Within r2SCAN+rVV10, C17H14BrNO4 (P-1, no. 2) is found to have a mean electron effective mass of 13.00 m_e.
Ba2Sb2O5 (Pnma) was studied in DFT (r2SCAN), where its mean electron effective mass equals 0.69 m_e.
Within DFT (r2SCAN), K3Rh(C2O4)2Cl2·4H2O (C2/m) is found to have a mean electron effective mass of 8.50 m_e.
Within r2SCAN+U+rVV10, TlCaTiCl6 (C2/c, no. 15) is found to have a mean electron effective mass of 6.50 m_e.
Within DFT (r2SCAN), Rb2Pb(OH)6 (R-3, no. 148) is found to have a mean electron effective mass of 0.53 m_e.
Within r2SCAN+rVV10, C8H13NO3 (P-1, no. 2) is found to have a mean electron effective mass of 3.90 m_e.
K2RuTe3O12 (R-3m, no. 166) was studied in DFT (r2SCAN), where its mean electron effective mass equals 5.10 m_e.
Within r2SCAN+rVV10, Tl3ZnCl5 (I4/mcm, no. 140) is found to have a mean electron effective mass of 0.73 m_e.